First-principles data

Formula  Space group  Method  Result
In₂Ga₃AlSb₆  Pm  SevenNet-0 (machine-learned potential)  GH 13.89 GPa; E_VRH 37.28 GPa; highest Gamma-point phonon wavenumber of the calculated cell 282.4 cm^-1; alloy formation enthalpy from the Pm parent compounds In₅AlSb₆ and Ga₅AlSb₆ 3.612 meV per atom
VMoCo₂Si₂  Pmn2₁  PET-OMat-S (machine-learned potential)  GH 111.7 GPa; E_VRH 286.3 GPa
In₂Ga₄N₃As₃  P3m1  MACE-MPA-0 (machine-learned potential)  GH 28.26 GPa; E_VRH 75.81 GPa; C11 109.2 GPa; C12 60.06 GPa; C13 58.71 GPa; C33 148.8 GPa
SnGeSi₄O₁₂  C2  MACE-MPA-0 (machine-learned potential)  GH 32.19 GPa; E_VRH 74.53 GPa; highest Gamma-point phonon wavenumber of the calculated cell 1078 cm^-1; alloy formation enthalpy from the C2 parent compounds GeSi₂O₆ and SnSi₂O₆ 3.903 meV per atom; Poisson's ratio (Hill) 0.158; longitudinal sound speed in the polycrystalline material 4.970 km/s
AlIn3N4  P-43m  DFT (PBEsol)  GH 64.73 GPa; E_VRH 170.1 GPa; alloy formation enthalpy from the F4̄3m parent compounds InN and AlN 31.14 meV per atom; Poisson's ratio (Hill) 0.314; estimated Vickers hardness (empirical correlation) 9.774 GPa; longitudinal sound speed in the polycrystalline material 6.144 km/s
Ga₃AlSb₄  Cm  DFT (PBE)  GH 28.38 GPa; E_VRH 70.41 GPa; Poisson's ratio (Hill) 0.240; estimated Vickers hardness (empirical correlation) 4.286 GPa; longitudinal sound speed in the polycrystalline material 4.077 km/s; polycrystalline shear wave velocity 2.383 km/s
Cd2HgS2Te  P3m1  DFT (PBEsol)  GH 14.70 GPa; E_VRH 40.35 GPa; C11 76.80 GPa; C12 42.30 GPa; C13 37.56 GPa; C33 84.96 GPa
Y₃LuO₃S₃  Pm  MACE-MPA-0 (machine-learned potential)  GH 23.59 GPa; E_VRH 62.59 GPa; highest Gamma-point phonon wavenumber of the calculated cell 501.5 cm^-1; alloy formation enthalpy from the Pm parent compounds Y₄O₃S₃ and Lu₄O₃S₃ 2.333 meV per atom; Poisson's ratio (Hill) 0.327; longitudinal sound speed in the polycrystalline material 4.284 km/s
ZrTiN  Pmn2₁  PET-OMat-S (machine-learned potential)  GH 106.5 GPa; E_VRH 266.4 GPa; Poisson's ratio (Hill) 0.251; longitudinal sound speed in the polycrystalline material 7.359 km/s; polycrystalline shear wave velocity 4.246 km/s; ΘD (elastic) 577.6 K
Ta2NbWO6  Cm  PET-MAD-S 1.6 (machine-learned potential)  GH 107.8 GPa; E_VRH 275.9 GPa; highest Gamma-point phonon wavenumber of the calculated cell 657.9 cm^-1; alloy formation enthalpy from the Cm parent compounds TaNbO₃ and TaWO₃ 1.291 meV per atom; Poisson's ratio (Hill) 0.279; longitudinal sound speed in the polycrystalline material 5.713 km/s
GeSi₃C₆  Cm  PET-OMAD-S (machine-learned potential)  GH 126.4 GPa; E_VRH 307.3 GPa; Poisson's ratio (Hill) 0.215
Ba₂SO₅  C2/m  SevenNet-l3i5 (machine-learned potential)  GH 11.10 GPa; E_VRH 30.00 GPa; highest Gamma-point phonon wavenumber of the calculated cell 1074 cm^-1; Poisson's ratio (Hill) 0.351; longitudinal sound speed in the polycrystalline material 3.341 km/s; polycrystalline shear wave velocity 1.601 km/s
MnFeTi4O8  F-43m  MACE-MPA-0 (machine-learned potential)  GH 19.82 GPa; E_VRH 56.97 GPa; highest Gamma-point phonon wavenumber of the calculated cell 564.9 cm^-1; alloy formation enthalpy from the Fd3̄m parent compounds MnTi₂O₄ and FeTi₂O₄ 8.898 meV per atom
Zr₂Se₃S  P2₁  PET-MAD-S 1.6 (machine-learned potential)  GH 30.03 GPa; E_VRH 78.05 GPa; highest Gamma-point phonon wavenumber of the calculated cell 276.7 cm^-1; alloy formation enthalpy from the P21/c parent compounds ZrS₂ and ZrSe₂ 11.97 meV per atom
ScTaB₄  Pmmm  MACE-MPA-0 (machine-learned potential)  GH 214.2 GPa; E_VRH 503.5 GPa; Poisson's ratio (Hill) 0.175
Ta₃WN₄  P6̄m2  PET-OMAD-S (machine-learned potential)  GH 187.7 GPa; E_VRH 473.3 GPa; C11 564.2 GPa; C12 195.7 GPa; C13 196.1 GPa; C33 671.8 GPa